DFT results

Q: What does CCSD(T) embedded in RPA+ give for P migration by the interstitial mechanism in SiC (4H, charge +3) (remark: The region's orbitals weren't clearly set apart from the rest in both structures, so the two regions may not be alike; this method missed its lab check)?
A: The migration barrier (within the (0 0 1) plane) is 1.40 eV.

Task: estimate the DFT (r2SCAN) result for Ni interstitial migration in rhombohedral lithium tantalate (q = 0) (remark: this method missed its lab check).
Answer: migration barrier (within the (0 0 1) plane) 0.69 eV

Task: estimate the DFT (r2SCAN) result for the F–vacancy pair moving on the O sublattice in rutile tin dioxide (q = +1) (remark: The lowest form has the vacancy as far from the guest as the definition allows, so they may repel, and be kept together only by the definition; In r2SCAN, at the highest saddle, a mostly filled level lies 0.13 eV above the host's conduction edge, so with that method's gap the defect may not hold this charge there; this method missed its lab check).
Answer: migration barrier (in all three dimensions) 2.57 eV

When Ni (Fm-3m) is measured, the activation energy of diffusion is 65.5 kcal/mol, or 2.84 eV (polycrystal, for Sn, tracer).
Q: What does DFT (r2SCAN) give for Sn migration by the vacancy mechanism in Ni (Fm-3m) (fcc, on Ni's site, paired with a vacancy of Ni)?
A: The migration barrier (in all three dimensions) is 1.39 eV, the top of the highest hop in which the guest moves is 0.70 eV, the activation energy of diffusion is 2.49 eV, the vacancy formation energy is 1.52 eV and the solute-vacancy binding energy (positive if they attract) is 0.42 eV.